Calculations on Ca3AlGa2Si2NbO14 (space group C2) with sX-LDA yield a calculated band gap of 5.24 eV.
Calculations on FeSr2O2Cl2 (space group I4/mmm) with r2SCAN+rVV10 yield a density of states within about 0.2 eV of the Fermi level of 0.196 states/eV per atom, a spin polarisation near the Fermi level of -70.50 % and a largest spin moment on one atom of 3.252 μB.